Calculated properties

We ran r²SCAN+U on RuNiF6 (R-3, No. 148) (remark: without LO-TO splitting) and found that its highest zone-center phonon is 626 cm⁻¹.